compound	case	method	remark	BE(Hf 4f7/2) relative to E$_{vac}$ of the surface prior to adsorption (single-line experimental calibration) [eV]
aminated m-HfO$_{2}$(001) with 3.8 bridging NH$_{2}$/nm² and 3.8 bridging OH/nm²	surface Hf atom (bonded to 5 O and N, and to O of the adsorbate; 1.2 Å below the adsorbate-free surface's top heavy atom) beside intact adsorbed HCOOH, areal coverage of 0.95 per square nanometer	PBEsol ΔSCF on r2SCAN+rVV10 geometries	its lab check passed, but had no case like this; the surface is metastable, as it has a lower form; its calibration, in a metal, may not carry over; at best metastable, as a reacted form is lower; less sure for a transition metal in a compound	20.34